Computed values

Ni$_{2}$La$_{2}$O$_{5}$ (space group C2/c)
functional: Boltzmann equation in r2SCAN+U
remark: without scattering by spins
ratio of κ$_{ph}$ along the most conductive direction to that along the least conductive (300 K, Boltzmann equation, r²SCAN+U): 1.39
smallest principal value of the lattice thermal conductivity tensor at room temperature from the Boltzmann transport equation with r²SCAN+U: 2.44 W/mK
r2SCAN+U direction-averaged lattice thermal conductivity κ$_{L}$ at room temperature: 2.94 W/mK

Pb$_{3}$In$_{4}$Hg$_{2}$ (0001) surface (space group P$\bar{3}$m1)
functional: r²SCAN
work function Φ: 4.0 eV